Simulation summary

a-InGaZnO₄ cooled at a rate of 270 × 10¹² K/s, O atom (bonded to 3 Ga; 2.79 Å from the defect) at an O vacancy holding one H (charge -1; as H on metal; the missing O was bonded to 1 In, 1 Ga and 2 Zn; nearest metals Ga at 1.9 Å, Zn at 2.4 Å, Zn at 2.5 Å, In at 2.9 Å and Ga at 3.4 Å) / r²SCAN (remark: such values missed their lab check; a learned potential made the glass; it may ionize in a larger cell; metals trap two of the electrons, and in HSE06 such forms are almost never as stable as charge +1) / quadrupole coupling C_Q of ¹⁷O: 5.17 MHz / field-gradient asymmetry η: 0.45
amorphous 1:3:6 indium-gallium-zinc oxide, O atom (bonded to 2 Ga and 1 Zn; 3.51 Å from the defect) at an O vacancy holding one H (charge +1; as H on metal; the missing O was bonded to 1 In, 1 Ga and 1 Zn; nearest metals Ga at 2.0 Å, Zn at 2.3 Å, In at 2.7 Å, Zn at 3.3 Å and Zn at 3.5 Å) / HSE06 on r2SCAN geometries (remark: such values missed their lab check; a learned potential made the glass; includes a lasting rearrangement of the glass) / quadrupole coupling C_Q of ¹⁷O: 5.29 MHz
amorphous 2:2:1 indium-gallium-zinc oxide, O atom (bonded to 3 In and 1 Zn; 3.86 Å from the defect) at interstitial H (charge +1; as a hydroxyl; nearest metals Ga at 2.5 Å, Zn at 2.6 Å, In at 2.8 Å, In at 2.8 Å and In at 3.0 Å) / LAK on r2SCAN geometries (remark: such values missed their lab check; a learned potential made the glass) / quadrupole coupling C_Q of ¹⁷O: -2.37 MHz
amorphous 2:1:1 indium-gallium-zinc oxide, O atom (bonded to 2 In and 1 Ga at 1.82 to 2.13 Å), pristine, quenched model 5 / HSE06 on r2SCAN geometries (remark: such values missed their lab check; a learned potential made the glass) / quadrupole coupling C_Q of ¹⁷O: 5.26 MHz
amorphous In-Zn oxide (In:Zn = 2:1), O atom (bonded to 2 In and 2 Zn at 1.97 to 2.30 Å), defect-free, quenched sample 1 / HSE06 on r2SCAN geometries (remark: such values missed their lab check; a learned potential made the glass) / quadrupole coupling C_Q of ¹⁷O: 3.61 MHz
amorphous 4:1:1 indium-gallium-zinc oxide, O atom (bonded to 2 In, 1 Ga and 1 Zn; 3.48 Å from the defect) at interstitial H (charge -1; as a hydroxyl; nearest metals Zn at 2.2 Å, In at 2.4 Å, In at 2.6 Å, Ga at 2.7 Å and Zn at 3.2 Å) / r²SCAN (remark: such values missed their lab check; a learned potential made the glass; the structure isn't a minimum in HSE06; metals trap two of the electrons, and in HSE06 such forms are almost never as stable as charge +1; includes a lasting rearrangement of the glass) / quadrupole coupling C_Q of ¹⁷O: -3.12 MHz / field-gradient asymmetry η: 0.34
amorphous In2O3, O atom (bonded to 4 In at 2.06 to 2.41 Å), defect-free, quenched sample 1 / HSE06 on r2SCAN geometries (remark: such values missed their lab check; a learned potential made the glass) / quadrupole coupling C_Q of ¹⁷O: -1.92 MHz
amorphous In-Ga-Zn oxide (In:Ga:Zn = 3:1:2), O atom (bonded to 3 In and 1 Zn at 1.94 to 2.33 Å), defect-free, quenched sample 1 / r2SCAN with semicore states (remark: such values missed their lab check; a learned potential made the glass) / quadrupole coupling C_Q of ¹⁷O: 1.71 MHz
amorphous 1:1:2 indium-gallium-zinc oxide, O atom (bonded to 3 Zn at 1.83 to 1.92 Å), pristine, quenched model 1 / r²SCAN (remark: such values missed their lab check; a learned potential made the glass) / quadrupole coupling C_Q of ¹⁷O: 4.55 MHz / field-gradient asymmetry η: 0.18
amorphous 5:1:3 indium-gallium-zinc oxide, O atom (bonded to 3 In and 1 Zn; 3.21 Å from the defect) at an O vacancy holding one H (charge +1; as H on metal; the missing O was bonded to 2 In and 1 Zn; nearest metals In at 2.1 Å, In at 2.1 Å, Zn at 2.2 Å, In at 3.2 Å and Zn at 3.2 Å) / r²SCAN (remark: such values missed their lab check; a learned potential made the glass) / quadrupole coupling C_Q of ¹⁷O: 3.33 MHz / field-gradient asymmetry η: 0.74
amorphous 1:1:4 indium-gallium-zinc oxide, O atom (bonded to 1 In, 1 Ga and 2 Zn; 2.85 Å from the defect) (the higher in coupling of 2 such) at an O vacancy (charge 0; the missing O was bonded to 1 Ga and 2 Zn; nearest metals Ga at 1.5 Å, Zn at 1.7 Å, Zn at 1.7 Å, Zn at 3.4 Å and Zn at 3.4 Å) / HSE06 on r2SCAN geometries (remark: such values missed their lab check; a learned potential made the glass) / quadrupole coupling C_Q of ¹⁷O: 3.22 MHz
amorphous In-Ga-Zn oxide (In:Ga:Zn = 2:3:1), O atom (bonded to 1 In and 2 Ga; 3.56 Å from the defect) at interstitial H (charge -1; as a hydroxyl; nearest metals Ga at 2.5 Å, Ga at 2.7 Å, In at 2.8 Å, In at 3.0 Å and Ga at 3.2 Å) / HSE06 on r2SCAN geometries (remark: such values missed their lab check; a learned potential made the glass; it may ionize in a larger cell; metals trap two of the electrons, and in HSE06 such forms are almost never as stable as charge +1) / quadrupole coupling C_Q of ¹⁷O: 5.42 MHz
amorphous Ga-Zn oxide (Ga:Zn = 1:1), O atom (bonded to 2 Ga and 2 Zn at 1.86 to 2.32 Å), defect-free, quenched sample 2 / r2SCAN with semicore states (remark: such values missed their lab check; a learned potential made the glass; the sign means little, as η is near 1) / quadrupole coupling C_Q of ¹⁷O: -3.36 MHz
amorphous In-Ga oxide (In:Ga = 1:1), O atom (bonded to 2 In and 1 Ga; 2.69 Å from the defect) at interstitial H (charge -1; as H on metal; nearest metals Ga at 1.5 Å, In at 1.9 Å, In at 3.1 Å, Ga at 3.2 Å and Ga at 3.2 Å) / r²SCAN (remark: such values missed their lab check; a learned potential made the glass; usually not the lowest form at this charge) / quadrupole coupling C_Q of ¹⁷O: 5.41 MHz / field-gradient asymmetry η: 0.54
Ga₂O₃ (amorphous), O atom (bonded to 3 Ga; 3.12 Å from the defect) at interstitial H (charge +1; as a hydroxyl; nearest metals Ga at 2.4 Å, Ga at 2.5 Å, Ga at 2.8 Å, Ga at 3.3 Å and Ga at 3.3 Å) / r²SCAN (remark: such values missed their lab check; a learned potential made the glass; includes a lasting rearrangement of the glass) / quadrupole coupling C_Q of ¹⁷O: 5.48 MHz / field-gradient asymmetry η: 0.06
amorphous 4:2:3 indium-gallium-zinc oxide, O atom (bonded to 1 Ga and 2 Zn; 3.81 Å from the defect) at an O vacancy (charge +2; the missing O was bonded to 1 Ga and 2 Zn; nearest metals Zn at 2.0 Å, Ga at 2.1 Å, Zn at 2.3 Å, In at 3.5 Å and Ga at 3.6 Å) / r²SCAN (remark: such values missed their lab check; a learned potential made the glass; the sign means little, as η is near 1) / quadrupole coupling C_Q of ¹⁷O: 2.86 MHz / field-gradient asymmetry η: 0.95
amorphous 10:1:1 indium-gallium-zinc oxide, O atom (bonded to 3 In and 1 Zn at 2.00 to 2.41 Å), pristine, quenched model 3 / r2SCAN with semicore states (remark: such values missed their lab check; a learned potential made the glass; the sign means little, as η is near 1) / quadrupole coupling C_Q of ¹⁷O: -1.37 MHz
amorphous 2:1:2 indium-gallium-zinc oxide, O atom (bonded to 3 In; to 3 In and 1 Ga without the defect; 3.45 Å from the defect) at an O vacancy (charge 0; the missing O was bonded to 3 In and 1 Ga; nearest metals Ga at 1.8 Å, In at 2.0 Å, In at 2.4 Å, In at 2.5 Å and Ga at 3.5 Å) / LAK on r2SCAN geometries (remark: such values missed their lab check; a learned potential made the glass) / quadrupole coupling C_Q of ¹⁷O: 3.65 MHz
amorphous 1:2:1 indium-gallium-zinc oxide, O atom (bonded to 1 Ga and 2 Zn; 2.84 Å from the defect) at an O vacancy holding one H (charge +1; as H on metal; the missing O was bonded to 3 Ga; nearest metals Ga at 1.7 Å, Ga at 2.7 Å, Zn at 3.2 Å, Ga at 3.3 Å and Zn at 3.5 Å) / r²SCAN (remark: such values missed their lab check; a learned potential made the glass) / quadrupole coupling C_Q of ¹⁷O: 4.31 MHz / field-gradient asymmetry η: 0.72
amorphous In-Zn oxide (In:Zn = 1:3), O atom (bonded to 1 In and 3 Zn at 1.94 to 2.40 Å), defect-free, quenched sample 1 / HSE06 on r2SCAN geometries (remark: such values missed their lab check; a learned potential made the glass) / quadrupole coupling C_Q of ¹⁷O: 5.40 MHz
amorphous 3:2:1 indium-gallium-zinc oxide, O atom (bonded to 2 In, 1 Ga and 1 Zn; 2.77 Å from the defect) at an O vacancy (charge 0; the missing O was bonded to 2 In and 1 Zn; nearest metals In at 1.6 Å, In at 2.3 Å, Ga at 2.8 Å, Zn at 2.9 Å and Ga at 3.4 Å) / r²SCAN (remark: such values missed their lab check; a learned potential made the glass) / quadrupole coupling C_Q of ¹⁷O: 1.87 MHz / field-gradient asymmetry η: 0.65
amorphous 1:3:2 indium-gallium-zinc oxide, O atom (bonded to 2 Ga and 1 Zn; 2.81 Å from the defect) at an O vacancy holding one H (charge -1; as H on metal; the missing O was bonded to 2 Ga and 1 Zn; nearest metals Zn at 1.2 Å, Ga at 1.8 Å, Ga at 2.2 Å, Zn at 3.1 Å and Zn at 3.6 Å) / HSE06 on r2SCAN geometries (remark: such values missed their lab check; a learned potential made the glass; metals trap two of the electrons, and in HSE06 such forms are almost never as stable as charge +1; includes a lasting rearrangement of the glass) / quadrupole coupling C_Q of ¹⁷O: 6.14 MHz
amorphous ternary oxide containing gallium and zinc in a mole ratio of 1 to 5, O atom (bonded to 4 Zn at 2.00 to 2.07 Å), pristine, quenched model 1 / r2SCAN with semicore states (remark: such values missed their lab check; a learned potential made the glass) / quadrupole coupling C_Q of ¹⁷O: -3.86 MHz